## Mo3Ni2O8(10-13) (P6_3mc)
r2SCAN+U results
remark: perhaps lowered by a distortion
γ_surf: 1.35 J m⁻²

## IrBa3O6(110) (C2/m)
r2SCAN meta-GGA results
remark: perhaps lowered by a distortion
γ_surf: 0.80 J m⁻²

## InCoGe(101) (Pnma)
r2SCAN meta-GGA results
γ_surf: 0.75 J m⁻²

## NiAgBi2 (P-3m1), (0001) surface, no spin
r2SCAN+rVV10 results
γ_surf: 0.86 J m⁻²

## ordered CdTe0.8Se0.2(11-20) (R3m)
r2SCAN+rVV10 results
γ_surf: 0.37 J m⁻²

## PtMn3Ti4(010) (Pmmm)
r2SCAN meta-GGA results
γ_surf: 1.99 J m⁻²

## quaternary Heusler SnNiCoMn(111)
r2SCAN meta-GGA results
γ_surf: 1.93 J m⁻²

## Hg3BeSe4 (I-42m), (101) surface
r2SCAN+rVV10 results
γ_surf: 0.43 J m⁻²

## zincblende AlN(331)
r2SCAN meta-GGA results
remark: may be polar
γ_surf: 3.30 J m⁻²

## TiSnSb (Fddd), (111) surface
DFT (PBEsol) results
γ_surf: 1.12 J m⁻²

## K3BrCl2(10-11) (P-3m1)
r2SCAN meta-GGA results
γ_surf: 0.23 J m⁻²

## ScNi4As2 (P42/mnm), (211) surface, no spin
r2SCAN meta-GGA results
γ_surf: 1.47 J m⁻²

## KClO2(101) (Cmcm)
r2SCAN meta-GGA results
remark: perhaps lowered by a distortion
γ_surf: 0.04 J m⁻²

## Fe3Hf2Si(11-22) (P6_3/mmc)
r2SCAN+rVV10 results
γ_surf: 2.82 J m⁻²

## zircon-type CrCaO4(310), spin-restricted
r2SCAN meta-GGA results
γ_surf: 0.47 J m⁻²

## Pb7Ca(110) (Fm-3m)
r2SCAN meta-GGA results
γ_surf: 0.40 J m⁻²

## RuSc3Si3(103) (Pnma)
r2SCAN meta-GGA results
γ_surf: 1.66 J m⁻²

## In4Au3La(100) (P4/mmm)
r2SCAN meta-GGA results
γ_surf: 0.82 J m⁻²

## ZrBa6S8(110) (Fm-3m)
r2SCAN meta-GGA results
γ_surf: 0.70 J m⁻²

## cubic spinel Zn2GeO4(111)
r2SCAN meta-GGA results
γ_surf: 1.34 J m⁻²

## PbPtZr(111) (F-43m)
r2SCAN meta-GGA results
γ_surf: 1.52 J m⁻²

## AgCaF5(-113) (P-1)
r2SCAN meta-GGA results
γ_surf: 0.36 J m⁻²

## Ti5Sb(110) (C2/m)
r2SCAN meta-GGA results
γ_surf: 1.63 J m⁻²

## CoMo3B3(131) (Cmcm), spin-restricted
r2SCAN meta-GGA results
γ_surf: 3.32 J m⁻²

## Mn3Ti2Si(10-12) (P6_3/mmc)
r2SCAN meta-GGA results
γ_surf: 2.27 J m⁻²

## CdMg2O3(10-12) (P-3m1)
r2SCAN meta-GGA results
γ_surf: 0.88 J m⁻²

## Sn3Ti5O(10-11) (P6_3/mcm)
r2SCAN meta-GGA results
γ_surf: 1.43 J m⁻²

## Al2ZnSe2S2(101) (Imma)
r2SCAN meta-GGA results
remark: may be polar
γ_surf: 1.04 J m⁻²

## cubic antiperovskite BiCa3N(211)
r2SCAN meta-GGA results
γ_surf: 1.02 J m⁻²

## AlTiN2 (P4/mmm), (110) surface
r2SCAN meta-GGA results
γ_surf: 1.42 J m⁻²

## MnZnSe2(01-15) (R3m)
r2SCAN meta-GGA results
γ_surf: 0.58 J m⁻²

## TiZr2C2(010) (C2/m)
r2SCAN meta-GGA results
γ_surf: 1.70 J m⁻²